formula & symmetry & method & remark & E_form [eV per atom] \\
\hline
Li2CdSiSeS2Te & P1 & LDA & doubtful: it includes the strain energy of another functional's geometry & -0.83 \\
orthorhombic Ti2PtAu & Cmmm & r²SCAN & - & -0.66 \\
triclinic ordered CsSbS0.5Se1.5 & P1 & LDA & doubtful: it includes the strain energy of another functional's geometry & -0.68 \\
tetragonal SrCa2Au & P4mm & PET-OMat-S (machine-learned potential) & - & -0.40 \\